Calculated properties

Cd2SSe (P3m1), iodine incorporated on the selenium sublattice (I_Se) (site 2 of 3), 16.7% I
functional: r2SCAN meta-GGA
lattice constant a: 4.254 Å
lattice constant c: 21.48 Å
mean distance from the doped site to its 4 nearest neighbours: 3.089 Å
change in volume per atom: 3.393 %

LaY3O6 (P3m1), lutetium incorporated on the yttrium sublattice (Lu_Y) (site 1 of 3), 1 in 12
functional: r2SCAN meta-GGA
lattice constant a: 3.725 Å
lattice constant c: 11.82 Å
mean distance from the doped site to its 4 nearest neighbours: 2.178 Å
change in volume per atom: -0.354 %